First-principles data

Calculations on ordered Na₀.₅Li₂.₅Bi [P3m1, No. 156] with AM05 (remark: doubtful) yield an average electron effective mass of 0.07 m_e.